First-principles data

| Crystal | Functional | Remark | Result |
|---|---|---|---|
| 45.0°/[110] asymmetric tilt boundary joining the (-2 2 7) plane of one grain to the (-5 5 3) plane of the other in CsCl-type RuAl | r2SCAN meta-GGA | a lower structure may exist | excess volume per area, ΔV/A 0.34 Å; smallest distance between two Al atoms 2.41 Å; shortest Al–Ru interatomic distance 2.30 Å; smallest distance between two Ru atoms 2.41 Å |
| hcp Ru bicrystal interface, asymmetric 61° grain boundary, plane pair (1 -1 0 1)/(8 -3 -5 -7) | r2SCAN meta-GGA | - | excess volume per area, ΔV/A 0.29 Å; smallest distance between two Ru atoms 2.36 Å |
| the asymmetric 55.9° tilt grain boundary about [110], (-1 1 11)/(-7 7 5) in CsCl-type NiAl | r2SCAN meta-GGA | - | excess volume per area, ΔV/A 0.31 Å; smallest distance between two Al atoms 2.69 Å; shortest Al–Ni interatomic distance 2.26 Å; smallest distance between two Ni atoms 2.37 Å |
| asymmetric 43.2° grain boundary (5 -8 4)/(-10 -2 1) (Σ35) in fluorite NiSi2 | r2SCAN meta-GGA | - | excess volume per area, ΔV/A 0.43 Å; smallest distance between two Si atoms 2.27 Å; shortest Si–Ni interatomic distance 2.23 Å; smallest distance between two Ni atoms 2.49 Å |
| asymmetric 48.6° grain boundary (2 -5 0)/(-14 -1 8) (Σ87) in L12 Al3Sc | r2SCAN meta-GGA | - | excess volume per area, ΔV/A 0.48 Å; smallest distance between two Al atoms 2.52 Å; shortest Al–Sc interatomic distance 2.67 Å; smallest distance between two Sc atoms 3.08 Å |
| asymmetrical tilt boundary (-9 16 -7)/(-1 1 0) in face-centered cubic iridium, tilt axis [111], misorientation 25.9° | r2SCAN meta-GGA | - | excess volume per area, ΔV/A 0.40 Å; smallest distance between two Ir atoms 2.39 Å |